Calculated properties

We ran HSE06 on r2SCAN geometries on an O atom (neighbours Ga at 1.90 Å (which has 5 O), Ga at 1.91 Å (3 O), Zn at 1.95 Å (4 O); 2.38 Å from the defect) at an O vacancy holding one H (charge -1; as H on metal; the missing O was bonded to 2 Ga and 1 Zn; nearest metals Ga at 1.4 Å, Zn at 1.5 Å, Ga at 2.1 Å, Zn at 3.1 Å and Ga at 3.3 Å) in gallium zinc oxide (amorphous, 2 Ga per 1 Zn) (remark: such values missed their lab check; a learned potential made the glass; metals trap two of the electrons, and in HSE06 such forms are almost never as stable as charge +1) and found that its ¹⁷O quadrupole coupling C_Q (eQV_zz/h) is 6.29 MHz and its EFG asymmetry parameter η is 0.11.